With PBEsol, we obtain for N2 Si1 Zn1 (space group R-3m) a cell parameter a of 2.821 Å, a unit-cell edge length c of 14.90 Å, a mass density of 5.893 g cm⁻³, a ⟨d_NN⟩ of 1.986 Å and a separation of the closest pair of atoms of 1.916 Å.

With PBE, we obtain for As3 Mg2 Sn2 (space group R3m) a cell parameter a of 4.056 Å, a unit-cell edge length c of 35.36 Å, a mass density of 5.051 g cm⁻³, a ⟨d_NN⟩ of 2.746 Å and a separation of the closest pair of atoms of 2.646 Å.

With PBE, we obtain for Al2 As2 Ga1 In1 Sb2 (space group Pm) (at a (001) biaxial strain of +1.2%, indices referred to the ordered structure's axes) a cell parameter a of 7.455 Å, a length of lattice vector b of 4.358 Å and a unit-cell edge length c of 7.550 Å.

With LDA, we obtain for gray tin (Sn) a cell parameter a of 6.474 Å, a mass density of 5.812 g cm⁻³, a ⟨d_NN⟩ of 2.803 Å and a smallest separation between two non-hydrogen atoms of 2.803 Å. In experiments on it, a = 6.491 Å (diamond cubic, phase stable below 13.2 C) and the density is 5.769 g/cm³ (gray, cubic, 298 K).

Calculations on Fe on the W site (Fe_W) in Co6 Ta1 W1 (space group P4/mmm) (on 1 of 4 sublattice sites) with r2SCAN yield a cell parameter a of 3.604 Å, a unit-cell edge length c of 7.125 Å, an average distance from the dopant site to its 12 nearest neighbors of 2.500 Å and a relative variation of the volume per atom of 0.753 %.

With PBEsol, we obtain for wurtzite CdO (space group P63mc) a cell parameter a of 3.638 Å and a unit-cell edge length c of 5.686 Å.

With PBE, we obtain for La on the Sr site (La_Sr) in Hf1 O6 Ru1 Sr2 (space group C2/m) (on 1 of 8 sublattice sites) a cell parameter a of 9.864 Å, a length of lattice vector b of 5.701 Å, a unit-cell edge length c of 5.751 Å, an average distance from the dopant site to its 12 nearest neighbors of 2.814 Å and a relative variation of the volume per atom of 0.107 %.

Calculations on Ge2 Si2 Ti1 V1 (space group F222) with PBE yield a cell parameter a of 4.828 Å, a length of lattice vector b of 8.345 Å, a unit-cell edge length c of 8.600 Å, a mass density of 5.756 g cm⁻³, a ⟨d_NN⟩ of 2.556 Å and a separation of the closest pair of atoms of 2.549 Å.

With PBEsol, we obtain for Al1 Ga1 In2 S6 (space group R3) a cell parameter a of 6.330 Å and a unit-cell edge length c of 16.93 Å.

Calculations on L12 PtNi3 (space group Pm-3m) with PBEsol yield a cell parameter a of 3.600 Å, a mass density of 13.21 g cm⁻³, a ⟨d_NN⟩ of 2.546 Å and a mean interatomic distance between platinum and its 12 nearest neighbouring atoms of 2.546 Å. Measurements on it find a = 3.65 Å (L1_2).

With PBE+D3(BJ), we obtain for I on the Se site (I_Se) (site 2 of 2) in Pd2 S1 Se1 Te2 (space group P3m1) (on 1 of 6 sublattice sites) a cell parameter a of 3.885 Å, a unit-cell edge length c of 19.40 Å, an average distance from the dopant site to its 3 nearest neighbors of 2.726 Å and a relative variation of the volume per atom of 1.949 %.

With PBE, we obtain for Al1 Ga3 Mg2 O8 (space group Cm) a cell parameter a of 10.22 Å, a length of lattice vector b of 5.917 Å, a unit-cell edge length c of 5.913 Å and a conventional-cell β of 125.3 degrees.